Calculated properties

DFT-HSE06 predicts that the zinc–magnesium complex (Zn(In)–Mg(In)) in bixbyite In2O3 (charge -1, spin 1/2, on the In site with 6 O at a mean 2.18 Å and the In site with 6 O at a mean 2.19 Å, about C1 symmetry, nucleus: In with 6 O at 2.13 to 2.25 Å, 4.8 Å from the atom with the most spin) (remark: this charge is never the stable one; the isotropic part lacks core polarization) has an A_iso(¹¹⁵In) of -22.1 MHz and an axial component of the ¹¹⁵In hyperfine tensor, (A∥ − a_iso)/2 of 1.22 MHz.